Simulation summary

substrate-free Hf0.5Zr0.5O2 film with a thickness of 6 cation layers, cut parallel to the (001) plane of the polar Pca21 crystal, c is the polar axis, cation planes alternate between Hf and Zr, per 1×2 cell of 53 Å²: 3 × F⁻ addition on the positive surface, 3 × O-to-F exchange on the negative surface by one-shot HSE06 on r2SCAN+rVV10 orbitals and geometries (remark: not checked against measurements; includes the effect of the field from its faces' net charge; it may have no barrier to the lower form; rough, as the bare film leaves this phase; only metastable) -> reaction energy per pair of surface charges added to the bare film, consuming HF and releasing H2O (negative = favorable) -1.961 eV